Calculated properties

LAK run on Se (Pm-3m) finished: density of states within about 0.2 eV of the Fermi level = 0.449 states/eV per atom, mean Fermi velocity = 16.83 10⁵ m/s
LDA run on WMoO6 (P4/mmm) (remark: doubtful) finished: density of states within about 0.2 eV of the Fermi level = 0.103 states/eV per atom
LDA run on TiTaRuCo intermetallic (P4mm) finished: density of states within about 0.2 eV of the Fermi level = 1.104 states/eV per atom, mean Fermi velocity = 3.024 10⁵ m/s, largest spin moment on one atom = 0.000 μB
PBE run on ordered Ge2.5Si1.5C (R3m), biaxially strained by +3% in the (0001) plane finished: density of states within about 0.2 eV of the Fermi level = 0.082 states/eV per atom
WC run on FeAg intermetallic (R-3m) finished: density of states within about 0.2 eV of the Fermi level = 0.926 states/eV per atom, mean Fermi velocity = 3.808 10⁵ m/s, spin polarisation near the Fermi level = -67.94 %, largest spin moment on one atom = 2.896 μB
PBEsol run on tantalum tungsten carbide (Ta3W2C5) (C2/m), biaxially strained by -4.5% in the (001) plane finished: density of states within about 0.2 eV of the Fermi level = 0.362 states/eV per atom, energy relative to the unstrained cell = 108.7 meV/atom, mean in-plane stress, positive in tension = -36.80 GPa
LDA run on TiCrCSi (R3m), -3% uniaxial strain along [0001] finished: density of states within about 0.2 eV of the Fermi level = 0.849 states/eV per atom, mean Fermi velocity = 2.275 10⁵ m/s
PBEsol run on hcp Cu finished: density of states within about 0.2 eV of the Fermi level = 0.322 states/eV per atom, mean Fermi velocity = 9.676 10⁵ m/s
PBE run on platinum palladium silicide (PtPdSi2) (Pmn21), ε_[010] = +1%, uniaxial finished: density of states within about 0.2 eV of the Fermi level = 0.242 states/eV per atom, energy relative to the unstrained cell = 0.945 meV/atom, uniaxial stress, positive in tension = 1.814 GPa
r2SCAN run on gadolinium scandium telluride (GdScTe2) (R-3m), ε_[1-100] = -1.6%, uniaxial (remark: doubtful) finished: density of states within about 0.2 eV of the Fermi level = 0.648 states/eV per atom, spin polarisation near the Fermi level = -14.51 %
PBEsol run on B2 NiGa (Pm-3m), biaxially strained by -3% in the (110) plane finished: density of states within about 0.2 eV of the Fermi level = 0.411 states/eV per atom, mean Fermi velocity = 7.387 10⁵ m/s, energy relative to the unstrained cell = 22.53 meV/atom, mean in-plane stress, positive in tension = -10.54 GPa
r2SCAN run on delta-NbN finished: density of states within about 0.2 eV of the Fermi level = 0.502 states/eV per atom, mean Fermi velocity = 8.244 10⁵ m/s
PBEsol run on Li2Au intermetallic (I4/mcm) finished: density of states within about 0.2 eV of the Fermi level = 0.297 states/eV per atom
PBE run on Au4PbBi intermetallic (F-43m) finished: density of states within about 0.2 eV of the Fermi level = 0.360 states/eV per atom
PBE run on AgCuAl2 (R3m), -1% biaxial strain in the (11-20) plane finished: density of states within about 0.2 eV of the Fermi level = 0.300 states/eV per atom, energy relative to the unstrained cell = 1.771 meV/atom, mean in-plane stress, positive in tension = -1.734 GPa
SCAN run on calcium hafnium lead carbide (Ca3Hf3Pb2C2) (P-4m2) finished: density of states within about 0.2 eV of the Fermi level = 0.530 states/eV per atom
PBEsol run on barium titanium ruthenium oxide (Ba2TiRuO6) (P4/mmm) finished: density of states within about 0.2 eV of the Fermi level = 0.392 states/eV per atom
PBE run on palladium platinum selenide (PdPtSe2) (P-3m1) finished: density of states within about 0.2 eV of the Fermi level = 0.505 states/eV per atom, shear modulus (Hill average) = 9.82 GPa, Young's modulus (Hill average) = 28.65 GPa, elastic constant C11 = 131.3 GPa, elastic constant C12 = 114.2 GPa, elastic constant C13 = 94.12 GPa
PBEsol run on tungsten titanium oxide (WTiO4) (Cmmm), shear strain of +3.38% between the [100] and [010] directions finished: density of states within about 0.2 eV of the Fermi level = 0.583 states/eV per atom, energy relative to the unstrained cell = 1.747 meV/atom, shear stress = 1.539 GPa
PBE run on RuPdZn2 intermetallic (Pmm2), biaxially strained by -0.5% in the (010) plane finished: density of states within about 0.2 eV of the Fermi level = 0.689 states/eV per atom, mean Fermi velocity = 3.779 10⁵ m/s
LDA run on Cu2SeBr2 (Pmmm), under 1 GPa pressure finished: density of states within about 0.2 eV of the Fermi level = 0.715 states/eV per atom
PBE run on PbSi3 (P-3m1) finished: density of states within about 0.2 eV of the Fermi level = 0.164 states/eV per atom
PBEsol run on ordered Ba0.5Ca0.5WS3 (P4/mmm) (remark: doubtful) finished: density of states within about 0.2 eV of the Fermi level = 0.324 states/eV per atom
PBE run on Hg2SnSe2Te (P3m1), under 1.5 GPa pressure finished: density of states within about 0.2 eV of the Fermi level = 0.264 states/eV per atom